Computed values

Hf3ZrSeS7, ultrathin sheet
functional: GGA-PBE
IP: 6.19 eV

C49 HfSi2 [#63]
functional: rev-vdW-DF2
DOS within ~0.2 eV of EF: 0.226 states/eV per atom

rhombohedral Cd2HfTiO6 [#146]
functional: GGA-PBEsol
volume: 11.9 A^3/atom

monoclinic TaW [#10]
functional: GGA-PBE
DOS within ~0.2 eV of EF: 0.772 states/eV per atom

wurtzite ZnSe [#186], Se-site As (As_Se), +2% biaxial strain in the (0001) plane, 1/18 doping
functional: HSE06
calculated largest eigenvalue gap in the neighborhood of the Fermi level: 1.641 eV
calculated HOMO-LUMO energy gap ΔEHL: 0.152 eV
maximum site-projected spin moment: 0.171 Bohr magnetons
measured: undoped ZnSe (wurtzite, P63mc): band gap = 2.8 eV

rhombohedral CsICl2 [#166], I-site S (S_I), on 1 of 8 sublattice sites
functional: GGA-PBEsol
total spin moment per cell: 1 Bohr magnetons
maximum site-projected spin moment: 0.361 Bohr magnetons

monoclinic ZrSnS2Se2 [#10]
functional: PBE+D3(BJ)
volume: 23.5 A^3/atom

WMo3 [Immm]
functional: r²SCAN
DOS within ~0.2 eV of EF: 0.509 states/eV per atom
Fermi velocity averaged over the Fermi surface: 7.749 10⁵ m/s